Calculated properties

O in place of As or P at the interface of In0.5Al0.5As on InP(001), 1.43×10¹⁴ per cm²; HSE06; interfacial segregation energy relative to bulk InP -0.33 eV; interfacial segregation energy relative to bulk In₀.₅Al₀.₅As 0.50 eV; energy change on moving the impurity from the interior of InP to the interior of In₀.₅Al₀.₅As -0.83 eV
N in place of Ge at the interface of NiGe(001) on Ge(001), 1.03×10¹⁴ per cm²; HSE06 (remark: another sort of site lies lower; the contact is strongly strained; the reference site may not be converged; an idealized interface; the same calculation in r2SCAN failed its lab check); segregation energy from bulk Ge -1.90 eV; interfacial segregation energy relative to bulk NiGe -2.73 eV; transfer energy from bulk Ge to bulk NiGe 0.84 eV
Co_Mo at the MoSi₂(110)/Si(111) interface, 1.95×10¹⁴ per cm²; r²SCAN (remark: the contact is strongly strained; an idealized interface; this method failed its lab check); interfacial segregation energy relative to bulk MoSi₂ -1.20 eV
aluminum occupying Ge or Si lattice sites at the interface of germanium on (001)-oriented silicon, 0.84×10¹⁴ per cm²; r²SCAN; segregation energy from bulk Si -0.58 eV; segregation energy from bulk Ge 0.10 eV
Ge(001)/NiGe(001) heterointerface with In atoms occupying Ge sites, 1.03×10¹⁴ per cm²; r²SCAN (remark: the contact is strongly strained; an idealized interface; this method failed its lab check); segregation energy from bulk Ge -0.95 eV; interfacial segregation energy relative to bulk NiGe -0.54 eV; transfer energy from bulk Ge to bulk NiGe -0.40 eV
O substituting for As at the Al₀.₅Ga₀.₅As/GaAs(001) heterointerface, 1.56×10¹⁴ per cm²; HSE06; interfacial segregation energy relative to bulk GaAs -1.07 eV; interfacial segregation energy relative to bulk Al₀.₅Ga₀.₅As -0.01 eV; energy change on moving the impurity from the interior of GaAs to the interior of Al₀.₅Ga₀.₅As -1.06 eV
Ge_Si at the WSi₂(110)/Si(001) interface, 0.56×10¹⁴ per cm²; r²SCAN (remark: an idealized interface; this method failed its lab check); segregation energy from bulk Si -0.11 eV; interfacial segregation energy relative to bulk WSi₂ -0.87 eV; change in n-type Schottky barrier height (doped − undoped) -0.01 eV
B_(Ge,Si) at the NiSi₀.₅Ge₀.₅(010)/Si₀.₅Ge₀.₅(001) interface, 1.62×10¹⁴ per cm²; HSE06 (remark: an idealized interface; the same calculation in r2SCAN failed its lab check); interfacial segregation energy relative to bulk Si₀.₅Ge₀.₅ -1.04 eV; interfacial segregation energy relative to bulk NiSi₀.₅Ge₀.₅ -1.02 eV; energy change on moving the impurity from the interior of Si₀.₅Ge₀.₅ to the interior of NiSi₀.₅Ge₀.₅ -0.02 eV; change in n-type Schottky barrier height (doped − undoped) 0.09 eV
Al_Si at the ScSi(010)/Si(001) interface, 1.69×10¹⁴ per cm²; r²SCAN (remark: a nearly equal site gives another shift; the reference site may not be converged; a lone dopant may differ; an idealized interface; this method failed its lab check); segregation energy from bulk Si -1.08 eV; interfacial segregation energy relative to bulk ScSi -0.95 eV; transfer energy from bulk Si to bulk ScSi -0.13 eV
O as an interstitial at the interface of TiSi(001) on Si(111), 0.49×10¹⁴ per cm²; r²SCAN (remark: the contact is strongly strained; an idealized interface; this method failed its lab check); segregation energy from bulk Si -0.13 eV; interfacial segregation energy relative to bulk TiSi -0.61 eV
S in place of Si at the interface of PtSi(110) on Si(111), 1.3×10¹⁴ per cm²; HSE06 (remark: another sort of site lies lower; an idealized interface; the same calculation in r2SCAN failed its lab check); segregation energy from bulk Si -2.22 eV; interfacial segregation energy relative to bulk PtSi -2.70 eV; transfer energy from bulk Si to bulk PtSi 0.48 eV; change in n-type Schottky barrier height (doped − undoped) -0.08 eV
Bi in place of Si at the interface of β-Si3N4 on Si(111), 1.95×10¹⁴ per cm²; r²SCAN (remark: a nearly equal site gives another shift; an idealized interface; this method failed its lab check); segregation energy from bulk Si -0.69 eV; interface segregation energy, referenced to the dopant in bulk β-Si₃N₄ -6.76 eV; partition energy between β-Si₃N₄ and Si (E in β-Si₃N₄ minus E in Si) 6.07 eV; upward shift of the Si₃N₄ band edges relative to silicon caused by the dopant 0.40 eV
Fe_i at the β-Si₃N₄/Si(111) interface, 1.95×10¹⁴ per cm²; HSE06 (remark: another sort of site lies lower; an idealized interface; this method failed its lab check); segregation energy from bulk Si -0.45 eV; upward shift of the Si₃N₄ band edges relative to silicon caused by the dopant 0.28 eV
Te in place of Ge or Si at the interface of Si0.5Ge0.5 on Ge(001), 1.55×10¹⁴ per cm²; r²SCAN (remark: the alloy is an ordered stand-in); segregation energy from bulk Ge -0.19 eV; interfacial segregation energy relative to bulk Si₀.₅Ge₀.₅ 0.07 eV; transfer energy from bulk Ge to bulk Si₀.₅Ge₀.₅ -0.26 eV
Bi substituting for N at the AlN/GaN(0001) heterointerface, 2.85×10¹⁴ per cm²; r²SCAN; interfacial segregation energy relative to bulk GaN 0.01 eV; interfacial segregation energy relative to bulk AlN -2.09 eV; energy change on moving the impurity from the interior of GaN to the interior of AlN 2.10 eV
Si(001)/PtSi(001) heterointerface with In atoms occupying Si sites, 0.84×10¹⁴ per cm²; HSE06 (remark: an idealized interface; the same calculation in r2SCAN failed its lab check); segregation energy from bulk Si -1.95 eV; interfacial segregation energy relative to bulk PtSi -0.50 eV; transfer energy from bulk Si to bulk PtSi -1.45 eV; change in n-type Schottky barrier height (doped − undoped) -0.07 eV